DFT results

According to HSE06, Cd2SnTe5Zn2 (space group R3m) has a theoretical density of 5.353 g/cm3, a nearest-neighbor distance averaged over all atoms of 2.764 Å, a unit cell dimension a of 4.499 Å, a unit-cell parameter c of 59.05 Å and a mean Sn-site bond distance (CN = 4) of 3.116 Å. At the r2SCAN level, Be6OTe5 (space group P31m) shows a theoretical density of 5.087 g/cm3, a nearest-neighbor distance averaged over all atoms of 2.109 Å, a unit cell dimension a of 6.570 Å, a unit-cell parameter c of 6.182 Å, an average distance d_avg from O to the 4 nearest atoms of 1.734 Å and an average distance d_avg from Te to the 4 nearest atoms of 2.475 Å. According to PBEsol, Ga2SnSrZn (space group Imm2) has a theoretical density of 6.151 g/cm3, a nearest-neighbor distance averaged over all atoms of 2.727 Å, a unit cell dimension a of 4.457 Å, a b-axis lattice constant of 4.536 Å, a unit-cell parameter c of 10.98 Å and a mean Zn-site bond distance (CN = 5) of 2.636 Å. Experiment gives Pd2Si (P-62m) a density of 9.59 g/cm³. According to r2SCAN, Pd2Si (space group P4/nmm) has a theoretical density of 9.137 g/cm3, a nearest-neighbor distance averaged over all atoms of 2.355 Å, a unit cell dimension a of 3.755 Å, a unit-cell parameter c of 6.212 Å and a mean radius of the first coordination shell around the palladium site of 2.669 Å. At the r2SCAN level, In3Mg2Zr3 (space group C222) shows a theoretical density of 6.165 g/cm3, a nearest-neighbor distance averaged over all atoms of 2.978 Å, a unit cell dimension a of 6.092 Å, a b-axis lattice constant of 9.816 Å, a unit-cell parameter c of 6.007 Å and an average distance d_avg from Zr to the 12 nearest atoms of 3.177 Å. According to r2SCAN, HO3ScSr2 (space group I4mm) has a theoretical density of 4.260 g/cm3, a nearest-neighbor distance averaged over all atoms of 2.195 Å, a unit cell dimension a of 4.065 Å, a unit-cell parameter c of 12.70 Å and a mean Sc-site bond distance (CN = 5) of 2.042 Å. At the r2SCAN level, Pt3Se2S6 (space group P1) shows a theoretical density of 7.543 g/cm3, a nearest-neighbor distance averaged over all atoms of 2.294 Å, a unit cell dimension a of 5.879 Å, a b-axis lattice constant of 5.905 Å, a unit-cell parameter c of 5.935 Å and an average distance d_avg from Se to the 3 nearest atoms of 2.439 Å. According to r2SCAN, Y2Pd2O5 (space group P42/m) has a theoretical density of 6.972 g/cm3, a nearest-neighbor distance averaged over all atoms of 2.082 Å, a unit cell dimension a of 6.405 Å, a unit-cell parameter c of 5.465 Å and an average distance d_avg from Y to the 8 nearest atoms of 2.431 Å. At the r2SCAN level, Ir3TaTi4 (space group I4/mmm) shows a theoretical density of 12.95 g/cm3, a nearest-neighbor distance averaged over all atoms of 2.695 Å, a unit cell dimension a of 4.414 Å, a unit-cell parameter c of 12.49 Å and a mean Ta-site bond distance (CN = 8) of 2.699 Å. According to r2SCAN, AlS3SeW (space group Amm2) has a theoretical density of 5.376 g/cm3, a nearest-neighbor distance averaged over all atoms of 2.340 Å, a unit cell dimension a of 3.470 Å, a b-axis lattice constant of 8.293 Å, a unit-cell parameter c of 8.285 Å and an average distance d_avg from S to the 3 nearest atoms of 2.419 Å. At the r2SCAN level, HfMn4Zn (space group F-43m) shows a theoretical density of 10.09 g/cm3, a nearest-neighbor distance averaged over all atoms of 2.504 Å, a unit cell dimension a of 6.733 Å and an average distance d_avg from Mn to the 6 nearest atoms of 2.380 Å. At the r2SCAN level, S2Sc (space group C2/m) shows a theoretical density of 3.069 g/cm3, a nearest-neighbor distance averaged over all atoms of 2.396 Å, a unit cell dimension a of 8.568 Å, a b-axis lattice constant of 3.970 Å, a unit-cell parameter c of 6.971 Å and a conventional unit-cell parameter β of 95.24 degrees. At the r2SCAN level, CuHfIrSc (space group F-43m) shows a theoretical density of 11.74 g/cm3, a nearest-neighbor distance averaged over all atoms of 2.802 Å, a unit cell dimension a of 6.471 Å and a mean Cu-site bond distance (CN = 8) of 2.802 Å. According to PBEsol, Au2AgBi3In2 (space group C222) has a theoretical density of 11.97 g/cm3, a nearest-neighbor distance averaged over all atoms of 3.087 Å, a unit cell dimension a of 6.534 Å, a b-axis lattice constant of 6.726 Å, a unit-cell parameter c of 8.574 Å and a mean Bi-site bond distance (CN = 12) of 3.256 Å. At the HSE06 level, Al4As2SeSn (space group I-42m) shows a theoretical density of 3.805 g/cm3, a nearest-neighbor distance averaged over all atoms of 2.507 Å, a unit cell dimension a of 5.819 Å, a unit-cell parameter c of 11.74 Å and an average distance d_avg from Al to the 4 nearest atoms of 2.528 Å. Experiment gives Mn3Si (β) a density of 6.6 g/cm³ (phase stable above 600°, X-ray). According to r2SCAN, Mn3Si (space group Pm-3m) has a theoretical density of 6.686 g/cm3, a nearest-neighbor distance averaged over all atoms of 2.568 Å, a unit cell dimension a of 3.632 Å and a mean Si-site bond distance (CN = 12) of 2.568 Å. At the r2SCAN level, BeSiP2 (space group I-42d) shows a theoretical density of 2.466 g/cm3, a nearest-neighbor distance averaged over all atoms of 2.194 Å, a unit cell dimension a of 5.115 Å, a unit-cell parameter c of 10.20 Å and a mean Be-site bond distance (CN = 4) of 2.176 Å. At the PBEsol level, Ir3MoTi4 (space group P4/mmm) shows a theoretical density of 12.15 g/cm3, a nearest-neighbor distance averaged over all atoms of 2.653 Å, a unit cell dimension a of 3.113 Å, a unit-cell parameter c of 12.18 Å and a mean Ir-site bond distance (CN = 8) of 2.684 Å. According to r2SCAN, BCFe2 (space group Amm2) has a theoretical density of 6.708 g/cm3, a nearest-neighbor distance averaged over all atoms of 1.915 Å, a unit cell dimension a of 2.769 Å, a b-axis lattice constant of 3.152 Å, a unit-cell parameter c of 7.628 Å and a mean Fe-site bond distance (CN = 7) of 2.230 Å. According to r2SCAN+D3(BJ), MoRe2S5Te (space group Cm) has a theoretical density of 7.286 g/cm3, a nearest-neighbor distance averaged over all atoms of 2.406 Å, a unit cell dimension a of 5.513 Å, a b-axis lattice constant of 9.810 Å, a unit-cell parameter c of 6.607 Å and a conventional unit-cell parameter β of 105.3 degrees. At the r2SCAN level, ordered ZnS0.2Te0.8 (space group I-4m2) shows a theoretical density of 5.427 g/cm3, a nearest-neighbor distance averaged over all atoms of 2.568 Å, a unit cell dimension a of 4.234 Å, a unit-cell parameter c of 29.68 Å and a mean Zn-site bond distance (CN = 4) of 2.588 Å. At the PBEsol level, Li2NaSb (space group R3m) shows a theoretical density of 2.692 g/cm3, a nearest-neighbor distance averaged over all atoms of 2.784 Å, a unit cell dimension a of 4.703 Å, a unit-cell parameter c of 15.33 Å and a mean Sb-site bond distance (CN = 10) of 2.994 Å. According to r2SCAN, Fe3Ni2Ta (space group Fmm2) has a theoretical density of 10.11 g/cm3, a nearest-neighbor distance averaged over all atoms of 2.411 Å, a unit cell dimension a of 4.696 Å, a b-axis lattice constant of 8.136 Å, a unit-cell parameter c of 8.013 Å and a mean Fe-site bond distance (CN = 15) of 2.794 Å. According to PBEsol, ordered BaHf0.5Zr0.5SiO5 (space group P-1) (remark: doubtful) has a theoretical density of 5.574 g/cm3, a unit cell dimension a of 5.830 Å, a unit-cell parameter c of 7.542 Å and an average distance d_avg from Hf to the 6 nearest atoms of 2.088 Å.